[DFT-HSE06] V3C(010) (#63), 12.6 Å thick: density of states within about 0.2 eV of the Fermi level = 0.436 states/eV per atom
[r2SCAN+D3(BJ)-ATM] LaO3 (#63): density of states within about 0.2 eV of the Fermi level = 0.160 states/eV per atom
[HSEsol+SOC] SrAg5In, slab cut parallel to the (100) plane, t ≈ 7 Å, outermost Ag atoms replaced with Hg (remark: doubtful): density of states within about 0.2 eV of the Fermi level = 0.247 states/eV per atom
[DFT-HSE06] Mg2Ag2In, (100) film, about 8 Å thick (on the ordered crystal's own axes): density of states within about 0.2 eV of the Fermi level = 0.357 states/eV per atom
[DFT-PBEsol] Co3Ni2(0001) (#166), 10.0 Å thick: density of states within about 0.2 eV of the Fermi level = 1.145 states/eV per atom, spin polarisation near the Fermi level = -72.78 %, largest spin moment on one atom = 1.720 μB
[DFT-HSE06] AsTe2 (#164): density of states within about 0.2 eV of the Fermi level = 0.595 states/eV per atom
[DFT-PBEsol] Sc2CoGa (#225) (remark: not the ground state): density of states within about 0.2 eV of the Fermi level = 0.629 states/eV per atom, mean Fermi velocity = 4.183 10⁵ m/s, spin polarisation near the Fermi level = -2.10 %, shear modulus (Hill average) = 44.27 GPa, Young's modulus (Hill average) = 116.5 GPa, elastic constant C11 = 151.4 GPa
[rMS-RPBEl] TaNb2Mo5 (I4/mmm), (100) surface, 11.2 Å film: density of states within about 0.2 eV of the Fermi level = 0.737 states/eV per atom
[HSEsol] NiHfAs2, (100) film, about 10 Å thick (on the ordered crystal's own axes), with Sb for the outermost As: density of states within about 0.2 eV of the Fermi level = 0.422 states/eV per atom
[r2SCAN+SOC] Sc2SbS(11-20) (#160), 5.6 Å thick: density of states within about 0.2 eV of the Fermi level = 0.600 states/eV per atom
[DFT-r2SCAN] HfTa2C2(010) (#71), 4.3 Å thick: density of states within about 0.2 eV of the Fermi level = 0.566 states/eV per atom
[DFT-PBEsol] Ti5In (#189): density of states within about 0.2 eV of the Fermi level = 0.927 states/eV per atom, shear modulus (Hill average) = 52.39 GPa, Young's modulus (Hill average) = 137.1 GPa, elastic constant C11 = 188.3 GPa, elastic constant C12 = 88.74 GPa, elastic constant C13 = 75.77 GPa
[DFT (LDA)] Co2NiAl (#119): density of states within about 0.2 eV of the Fermi level = 0.934 states/eV per atom, mean Fermi velocity = 2.200 10⁵ m/s, spin polarisation near the Fermi level = -46.01 %, largest spin moment on one atom = 1.268 μB
[DFT-HSE06] Ag2CuAl (P4mm), (110) surface, 8.5 Å film (remark: doubtful): density of states within about 0.2 eV of the Fermi level = 0.307 states/eV per atom
[DFT-PBEsol] MgMnGe, slab cut parallel to the (100) plane, roughly 8 angstroms thick: density of states within about 0.2 eV of the Fermi level = 0.636 states/eV per atom, spin polarisation near the Fermi level = 0.91 %, largest spin moment on one atom = 2.667 μB
[r2SCAN+SOC] LaAu2Zn2(100) (#139), 8.2 Å thick: density of states within about 0.2 eV of the Fermi level = 0.543 states/eV per atom
[r2SCAN+rVV10] SrCa2Zn3(110) (#123), 10.4 Å thick: density of states within about 0.2 eV of the Fermi level = 0.845 states/eV per atom
[r2SCAN+SOC] ordered TiTa0.5Nb0.5N2 (#139): density of states within about 0.2 eV of the Fermi level = 0.453 states/eV per atom
[rMS-RPBEl] Nb5Bi(100) (#65), 9.2 Å thick: density of states within about 0.2 eV of the Fermi level = 0.897 states/eV per atom
[DFT-r2SCAN] HfZr2NbN4(11-20) (#166), 4.8 Å thick: density of states within about 0.2 eV of the Fermi level = 0.632 states/eV per atom
[MVS] PdAu4In (C2/m), (100) surface, 8.7 Å film (remark: doubtful): density of states within about 0.2 eV of the Fermi level = 0.522 states/eV per atom
[HSE03] Mg3La4Sc, slab cut parallel to the (110) plane, roughly 11 angstroms thick: density of states within about 0.2 eV of the Fermi level = 0.899 states/eV per atom
[DFT-r2SCAN] UFe4Sn2(100) (#136), 7.1 Å thick (remark: doubtful): density of states within about 0.2 eV of the Fermi level = 0.873 states/eV per atom, spin polarisation near the Fermi level = -42.92 %, largest spin moment on one atom = 2.970 μB
[DFT-PBEsol] Pd3AuSb8(0001) (#148), 3.8 Å thick: density of states within about 0.2 eV of the Fermi level = 0.427 states/eV per atom
[DFT-r2SCAN] ScZrRuCo(110) (#216), 8.9 Å thick: density of states within about 0.2 eV of the Fermi level = 0.810 states/eV per atom
[DFT-HSE06] Mg2Pd5Al(100) (#55), 10.8 Å thick: density of states within about 0.2 eV of the Fermi level = 0.224 states/eV per atom
[DFT-PBEsol] RhNi3Si2(010) (#26), 20.7 Å thick: density of states within about 0.2 eV of the Fermi level = 0.303 states/eV per atom
[DFT (LDA)] Ca2Ag (Pnma), (110) surface, 7.1 Å film: density of states within about 0.2 eV of the Fermi level = 0.838 states/eV per atom
[DFT-r2SCAN] LaPdGe2Si (I4mm), (100) surface, 4.4 Å film (remark: doubtful): density of states within about 0.2 eV of the Fermi level = 0.471 states/eV per atom
[DFT-PBEsol] PtAg(110) (#129), 7.9 Å thick (remark: doubtful): density of states within about 0.2 eV of the Fermi level = 0.746 states/eV per atom
[DFT-HSE06] AlB2-type chromium diboride(10-11), 9.6 Å thick (remark: doubtful: the run may have ended in a false, metastable or unconverged electronic or spin state): density of states within about 0.2 eV of the Fermi level = 0.192 states/eV per atom, spin polarisation near the Fermi level = -0.87 %, largest spin moment on one atom = 2.296 μB
[DFT-HSE06] AgAl (#12): density of states within about 0.2 eV of the Fermi level = 0.235 states/eV per atom